Computed values

## Cu (space group Fm-3m), Si-Si pair (Si on Cu's site), 108-site supercell, 4.40 Å apart, on lattice sites 4.37 Å apart, sharing 2 host neighbours
RPBE on rescaled r²SCAN geometries results
remark: the same calculation in r2SCAN missed its lab check on indium's pairs in Cu and Ag; may not be converged with the k-mesh
binding energy E_b (positive values indicate an attractive interaction): 0.013 eV

## a-HfO2 between two TaN(001) contacts, O atom (bonded to 5 Hf at 2.24 to 2.70 Å; 4.3 Å into the amorphous HfO2 from the electrode's outer plane) in a stack
PBEsol ΔSCF on r²SCAN geometries results
remark: atoms' shifts narrowly missed their lab check; one small model of the interface; the oxide's binding energies are probably too high
Fermi-level-referenced O 1s binding energy (calibrated with one measured line): 531.45 eV